First-principles data

Within DFT (PBEsol), CdK4P2 in R-3m is found to have a computed band gap of 0.9 eV.
Within DFT (PBE), Sn2LaNbO6 in C2/m is found to have a density of 5.892 g/cm³, a mean distance to the nearest neighbour of 2.099 Å, a lattice constant a of 9.970 Å, a lattice constant b of 5.791 Å, a lattice constant c of 6.605 Å and a β of the conventional cell of 123.3 °.
Si2W in P6/mmm was studied in DFT (PBE), where its formation energy equals 0.3 eV/atom. Experimentally, Si2W (I4/mmm) has a formation enthalpy of -22.168 kcal/mol (298 K).
Within DFT-LDA, MgO3Si in C2/m (-1.5% biaxial strain in the (100) plane) is found to have a longest distance from Si to its first shell of neighbours of 1.687 Å and a strain normal to the (100) plane of 1.564 %.
Within vdW-DF2, Ir4CdAlB4 in C2/m (remark: doubtful: it includes the strain energy of another functional's geometry) is found to have a formation energy of -0.1 eV/atom.
orthorhombic GeS in Pnma (-0.5% biaxial strain in the (100) plane) was studied in rev-vdW-DF2, where its longest distance from S to its first shell of neighbours equals 2.462 Å and its strain normal to the (100) plane equals 0.141 %.
Within MEAM (force field), Co3Fe2Ni3 in P-4m2 (+1% biaxial strain in the (001) plane, other dimensions held) is found to have an energy relative to the unstrained cell of 3.021 meV/atom and a mean in-plane stress, positive in tension of 4.182 GPa.
Al2SSe in P-6m2 was studied in PBE+D3(BJ), where its volume equals 23 Å³/atom.
AuCuSn8 in C222 was studied in DFT-LDA (remark: doubtful), where its density of states within about 0.2 eV of the Fermi level equals 0.445 states/eV per atom.
Within RPBE, YIn2Al2N5 in Cm (+2% uniaxial strain along [010]) is found to have an electron effective mass of 0.23 m_e.
Within DFT (PBE), Al2GaN4Y in P3m1 (on the lattice of ScGaAl2N4) is found to have a hole mass (harmonic mean over directions) of 0.810 m_e.
Al4CuRu in P4/mmm was studied in SevenNet-l3i5 (machine-learned potential), where its formation energy equals -0.4 eV/atom.